DFT results

According to r2SCAN, triclinic Ba2Cu3MgF14 [P-1, #2] has an electron DOS effective mass of 12 m_e, an effective density of states in the conduction band at 300 K of 9.8e+20 cm^-3, a spacing of the two lowest conduction bands in the spin channel of the CBM of 0.07 eV, a hole density-of-states effective mass of 22 m_e, a VB effective density of states at 300 K of 2.6e+21 cm^-3 and an E(VB) − E(VB−1) in the spin channel of the valence-band maximum of 0.00 eV.
At the r²SCAN+U level, orthorhombic LiVO(PO4)·2H2O [Cmce, #64] shows an electron DOS effective mass of 5.9 m_e, an effective density of states in the conduction band at 300 K of 3.6e+20 cm^-3, a spacing of the two lowest conduction bands in the spin channel of the CBM of 0.00 eV, an E_CBM(opposite spin) − E_CBM of 0.73 eV, a valence-band hole effective mass of 4.8 m_e and a hole density-of-states effective mass of 4.4 m_e.
According to r²SCAN+U, rhombohedral MgWF6 [R-3, #148] has an electron DOS effective mass of 22 m_e, an effective density of states in the conduction band at 300 K of 2.6e+21 cm^-3, a spacing of the two lowest conduction bands in the spin channel of the CBM of 2.44 eV, an E_CBM(opposite spin) − E_CBM of 1.04 eV, a valence-band hole effective mass of 19 m_e and a hole density-of-states effective mass of 16 m_e.
According to r2SCAN, rhombohedral Be2(BO3)Cl [R-3c, #167] has an electron DOS effective mass of 0.51 m_e, an effective density of states in the conduction band at 300 K of 9.2e+18 cm^-3, an energy separation to the next conduction band of 0.44 eV, a valence-band hole effective mass of 3.2 m_e, a hole density-of-states effective mass of 6.0 m_e and a VB effective density of states at 300 K of 3.7e+20 cm^-3.
At the r²SCAN+U level, Ca3NiMnO6 [R-3c] shows an electron DOS effective mass of 5.6 m_e, an effective density of states in the conduction band at 300 K of 3.3e+20 cm^-3, a spacing of the two lowest conduction bands in the spin channel of the CBM of 0.00 eV, an E_CBM(opposite spin) − E_CBM of 0.31 eV, a valence-band hole effective mass of 4.3 m_e and a hole density-of-states effective mass of 6.8 m_e.
According to r²SCAN+rVV10, monoclinic C7H5BrN2 [P2_1/c, #14] has an electron DOS effective mass of 5.4 m_e, an effective density of states in the conduction band at 300 K of 3.1e+20 cm^-3, an energy separation to the next conduction band of 0.00 eV, a valence-band hole effective mass of 8.9 m_e, a hole density-of-states effective mass of 8.9 m_e and a VB effective density of states at 300 K of 6.7e+20 cm^-3.
At the r²SCAN+rVV10 level, orthorhombic NH4B3H8 [Cmcm, #63] shows an electron DOS effective mass of 1.5 m_e, an effective density of states in the conduction band at 300 K of 4.8e+19 cm^-3, an energy separation to the next conduction band of 0.00 eV, a valence-band hole effective mass of 2.3 m_e, a hole density-of-states effective mass of 4.4 m_e and a VB effective density of states at 300 K of 2.3e+20 cm^-3.
At the r2SCAN level, orthorhombic CsCuHgF6 [Imma, #74] shows an electron DOS effective mass of 7.6 m_e, an effective density of states in the conduction band at 300 K of 5.3e+20 cm^-3, a spacing of the two lowest conduction bands in the spin channel of the CBM of 0.43 eV, a valence-band hole effective mass of 2.6 m_e, a hole density-of-states effective mass of 4.1 m_e and a VB effective density of states at 300 K of 2.1e+20 cm^-3.
According to r²SCAN+rVV10, rhombohedral RbLi2InBr6 [R-3, #148] has an electron DOS effective mass of 0.84 m_e, an effective density of states in the conduction band at 300 K of 1.9e+19 cm^-3, an energy separation to the next conduction band of 2.39 eV, a valence-band hole effective mass of 1.9 m_e, a hole density-of-states effective mass of 10 m_e and a VB effective density of states at 300 K of 8.5e+20 cm^-3.
According to r²SCAN+rVV10, monoclinic Rb3AcNp2S6 [C2/m, #12] has an electron DOS effective mass of 0.67 m_e, an effective density of states in the conduction band at 300 K of 1.4e+19 cm^-3, a spacing of the two lowest conduction bands in the spin channel of the CBM of 0.37 eV, an E_CBM(opposite spin) − E_CBM of 0.31 eV, a valence-band hole effective mass of 1.8 m_e and a hole density-of-states effective mass of 2.0 m_e.
According to r²SCAN+rVV10, monoclinic C6H4N8O3 [C2/c, #15] has an electron DOS effective mass of 8.4 m_e, an effective density of states in the conduction band at 300 K of 6.1e+20 cm^-3, an energy separation to the next conduction band of 0.00 eV, a valence-band hole effective mass of 5.7 m_e, a hole density-of-states effective mass of 4.9 m_e and a VB effective density of states at 300 K of 2.7e+20 cm^-3.
According to r²SCAN+rVV10, rhombohedral K4CeY3Te8 [R-3m, #166] has an electron DOS effective mass of 2.0 m_e, an effective density of states in the conduction band at 300 K of 7.3e+19 cm^-3, a spacing of the two lowest conduction bands in the spin channel of the CBM of 0.00 eV, an E_CBM(opposite spin) − E_CBM of 0.04 eV, a hole density-of-states effective mass of 16 m_e and a VB effective density of states at 300 K of 1.6e+21 cm^-3.